Simulation summary

rev-vdW-DF2 run on cyclo[CCHCHCHCHCH](ads) on RuAl(100), Al-terminated finished: shortest interfacial C–Al bond, adsorbate C to surface Al = 2.01 Å, longest carbon-carbon bond length in the adsorbate = 1.41 Å
rev-vdW-DF2 run on CCHCHCHCC adsorbed on Al-terminated Al3Ti(110) finished: shortest interfacial C–Al bond, adsorbate C to surface Al = 1.99 Å, shortest interfacial C–Ti bond, adsorbate C to surface Ti = 2.14 Å, longest carbon-carbon bond length in the adsorbate = 1.49 Å, d(C–H) in the adsorbate = 1.10 Å
rev-vdW-DF2 run on C adsorbed on the Al/Sc-terminated (111) surface of Al₃Sc with 14.6 preadsorbed N atoms per nm², slab area 1.16 × 10⁻¹⁴ cm² per cell (remark: the surface itself rearranges; the layer rearranges into a higher form than its reference, and a lower one may exist; the layer has a lower arrangement that the search missed; may include a further rebuilding of the surface) finished: shortest interfacial C–Al bond, adsorbate C to surface Al = 2.04 Å, shortest interfacial C–Sc bond, adsorbate C to surface Sc = 2.20 Å
rev-vdW-DF2 run on CCN adsorbed on an aluminum-terminated γ-TiAl(110) slab finished: shortest interfacial C–Al bond, adsorbate C to surface Al = 2.09 Å, shortest interfacial C–Ti bond, adsorbate C to surface Ti = 2.14 Å, shortest interfacial N–Al bond, adsorbate N to surface Al = 1.98 Å, shortest interfacial N–Ti bond, adsorbate N to surface Ti = 2.08 Å, C-C bond length of the adsorbed species = 1.43 Å, d(C–N) in the adsorbate = 1.41 Å